Compound; System; Method; Remark; Result
Ru(MeCp)2 adsorbed on Ru(0001) precovered with 10.1 H per nm²; lateral cell area: 1.59 nm²; rev-vdW-DF2; the search may have missed a lower arrangement of the layer; "net adsorbate charge (Bader partitioning of the electron density) 0.06 e; ΔWF on adsorption -1.30 eV; upper end of the adsorbate's harmonic vibrational spectrum 3149 1/cm"
c-CCH2CHCHCCH2CHCH/Rh(100); -; rev-vdW-DF2; -; "net adsorbate charge (Bader partitioning of the electron density) -0.41 e; work-function difference between the surface with and without the adsorbate, one adsorbate per 1.16 nm² -0.99 eV; upper end of the adsorbate's harmonic vibrational spectrum 3028 1/cm"
atomic N adsorbed on Si(111), with one OH on each top Si atom; adsorbate density 0.87 nm^-2; r2SCAN+rVV10; "a self-trapped state could be lower; the gap nearly closes, so it's sensitive to the cell and method; an idealized termination; a bond of the surface opens; some Bader basins are ill defined"; Bader net charge on the adsorbed molecule or its fragments -2.37 e
RuCp2 adsorbed on hydroxylated monoclinic ZrO2(001), with 7.5 bridging OH per nm²; undissociated, 0.93 molecules/nm²; r2SCAN+rVV10; -; "Bader net charge on the adsorbed molecule or its fragments 0.03 e; E_vac(after adsorption) − E_vac(before adsorption) -0.44 eV"
SiH4 adsorbed on Mo(321) precovered with 7.2 Br per nm²; 1.11 nm² cell; rev-vdW-DF2; "an adsorbed state may be short-lived; it may split as it lands"; "net adsorbate charge (Bader partitioning of the electron density) 0.01 e; ΔWF on adsorption -0.15 eV; upper end of the adsorbate's harmonic vibrational spectrum 2206 1/cm"
NF3/Ta(110), clean surface; undissociated, 0.81 molecules/nm²; r2SCAN+rVV10; at best metastable, as a reacted form is lower in r2SCAN+rVV10; "Bader net charge on the adsorbed molecule or its fragments -0.20 e; adsorbate-induced work-function shift, Δφ -0.25 eV"
adsorbed Ni(CH2CHCH2)(CH2CHCH) on Al-terminated Ni2Al3(10-11); -; rev-vdW-DF2; -; "net adsorbate charge (Bader partitioning of the electron density) -3.23 e; work-function difference between the surface with and without the adsorbate, one adsorbate per 1.21 nm² -0.03 eV; upper end of the adsorbate's harmonic vibrational spectrum 3087 1/cm"